SrMgO2 (P4/nmm) by r2SCAN meta-GGA -> m_e* 0.56 m₀
HfAg2Cl6 (#148) by AM05 -> m_e* 1.22 m₀
PdNaCsH2 (#107) by r2SCAN meta-GGA -> m_e* 0.37 m₀
ordered K0.5Na0.5ZnP (#99) by DFT (PBEsol) -> m_e* 0.25 m₀
Al2CuAgTe4 (#121) by r2SCAN meta-GGA -> m_e* 0.14 m₀
ordered PtGeTe0.25S0.75 (#146) by DFT (PBEsol) -> m_e* 0.43 m₀
ordered Sn0.5Si0.5PbO4 (#71) by r2SCAN meta-GGA -> m_e* 0.15 m₀
B3AlP3Sb (#8) by r2SCAN meta-GGA -> m_e* 0.32 m₀
ScNbO4 (F-43m) by r2SCAN meta-GGA -> m_e* 1.03 m₀
ZnAgLiSiSe4 (#82) by DFT (PBEsol) -> m_e* 0.17 m₀
ordered Cs0.5K0.5Li2As0.5P0.5 (#25) by DFT (PBEsol) -> m_e* 0.26 m₀
ordered CuIn0.5Ga0.5S2 (#121) by r2SCAN meta-GGA -> m_e* 0.13 m₀